Crystal  Space group  Functional  Result
SrGaSi  Pmmm, #47  HSE12+SOC  electronic DOS in a window of about ±0.2 eV centered on the Fermi energy 0.280 states/eV per atom
Au3PO4  P-3m1, #164  rVV10  ΔEf -0.80 eV per atom
LaPtGaN  P4/nmm  PET-OMAD-S (machine-learned potential)  lowest zone-center optical phonon frequency (negative if imaginary) 56.31 cm⁻¹
AlBNP  Pmm2, #25  HSE06  electronic DOS in a window of about ±0.2 eV centered on the Fermi energy 0.138 states/eV per atom